First-principles data

| Compound | System | Functional | Remark | Initial-state Ga 1s binding-energy shift (relative to its element's mean in the defect-free film) [eV] | Initial-state Ga 1s binding-energy shift (relative to the same atom without the defect) [eV] |
|---|---|---|---|---|---|
| amorphous InGaZnO<sub>4</sub> quenched at 3 K/ps | Ga atom (bonded to 4 O; 2.81 Å from the defect) at interstitial H (charge -1; as a hydroxyl; nearest metals In at 2.5 Å, Zn at 2.6 Å, In at 2.6 Å, Ga at 2.8 Å and Zn at 2.8 Å) | r²SCAN | not checked against measurements; a learned potential made the glass; it may ionize in a larger cell; metals trap two of the electrons, and in HSE06 such forms are almost never as stable as charge +1; without the cell's charged background, about 0.2 eV higher per unit of positive charge; with the core hole its sign may differ | 0.09 | -0.08 |